First-principles data

Formula, Symmetry, Functional, Interband ε2 (0.5 eV), Interband ε2 (0.75 eV), Interband ε2 (1 eV), Interband ε2 (1.25 eV), Interband ε2 (1.5 eV), Interband ε2 (2 eV)
ZrTiMn, "Imma, orthorhombic", DFT (r2SCAN), 84, 61, 39, 26, 24, 24